W(CO)6 on pristine hexagonal wurtzite ZnO(10-10), non-dissociative adsorption, θ = 0.75 nm⁻² by r2SCAN+rVV10 (remark: not checked against measurements) => adsorbate binding energy Eb (more negative = stronger binding) -1.55 eV